Calculated properties

Q: What does PBEsol ΔSCF on r2SCAN+rVV10 geometries give for a surface Pd atom (bonded to 9 Pd, and to Xe of the adsorbate; level with the adsorbate-free surface's top heavy atom) beside reacted XeF2 (split into Xe (on Pd) and 2 × F (on Pd)) on bare Pd(111) (coverage 0.95 per nm²) (remark: its lab check passed, but had no case like this; other products may be lower)?
A: The Pd 3d5/2 core-level binding energy relative to EF (calibrated against one experimental peak) is 334.90 eV and the Pd 3d5/2 binding energy shift relative to the substrate peak is -0.19 eV.